DFT results

ThMn2Ge2 in I4/mmm by r2SCAN -> crystallographic density D_x 8.58 g/cm^3, E_compound − E_competing phases -126 meV atom⁻¹, cohesive energy 4.63 eV per atom, DOS at the Fermi level 0.26 per eV per atom